According to r2SCAN on HSE06 geometries, Ga on Zr's site next to interstitial F in monoclinic ZrO2 (P21/c) (charge -1, spin 1/2, about C1 symmetry, nucleus: Zr with 8 O at 2.05 to 2.36 Å, 2.22 Å from the atom with the most spin) (remark: this charge is never the stable one; the isotropic part lacks core polarization; in a test radical the isotropic part was over 25% off the all-electron value) has a b(⁹¹Zr) (axial hf coupling, A∥ = a + 2b) of 0.41 MHz.

At the r2SCAN on HSE06 geometries level, a complex of substitutional Ta on the Hf site and the O vacancy in ordered Hf$_{0.5}$Zr$_{0.5}$O$_{2}$ (Pc) (polar orthorhombic phase, Hf and Zr in alternate (001) planes, charge 0, spin 1/2, on the O site with 2 Hf and 2 Zr at a mean 2.19 Å, about C1 symmetry, nucleus: Zr with 6 O at 2.07 to 2.21 Å, 3.32 Å from the atom with the most spin) (remark: hardly checked against measurements for such a metal; the isotropic part lacks core polarization; in a test radical the isotropic part was over 25% off the all-electron value) shows a b(⁹¹Zr) (axial hf coupling, A∥ = a + 2b) of -1.68 MHz.